Calculated properties

Task: estimate the r2SCAN with hybrid band edges result for amorphous Hf0.7Ge0.3O2 on 4H-SiC (remark: a learned potential made the glass).
Answer: valence band offset (VBO, barrier for holes) 2.082 eV

Task: estimate the r2SCAN+rVV10 result for a Bi(0001) coating on Li₂O(110) (antifluorite type).
Answer: film–substrate separation 2.92 Å